## intermetallic Mn$_3$Ni$_5$ (space group Cmmm)
r2SCAN results
lowest plasma frequency ω$_p$ along any direction: 3.29 eV
max. eigenvalue of the ω$_p$ tensor: 3.79 eV
plasma energy along the a direction: 3.29 eV
plasma frequency along the b axis: 3.74 eV
ω$_p$ (E ∥ c): 3.79 eV
square root of the Fermi-surface average of v_F²: 3.03 10⁵ m/s

## Tl$_2$CdGeTe$_4$ (space group I$\bar{4}$2m)
r2SCAN with independent particles and HSE06's gap results
spread of the absorption onset energy E$_{onset}$ between polarisations: 0.29 eV
independent-particle electronic dielectric constant: 10.75
theoretical maximum solar cell efficiency for a film 30 nm thick: 9.9 %
absorption coefficient at 589 nm: 15.38 per μm

## BaMgScF7 (space group P21/c)
r2SCAN+U results
mass density: 4.17 g/cc
energy relative to competing phases: 18 meV/atom

## RuB2 (space group Pmmn)
phonons alone in r2SCAN, at 300 K results
electron mean free path at 300 K: 8.9 nm
phonon-limited electrical resistivity at 300 K (r2SCAN, including any spin-orbit correction): 28.38 uOhm cm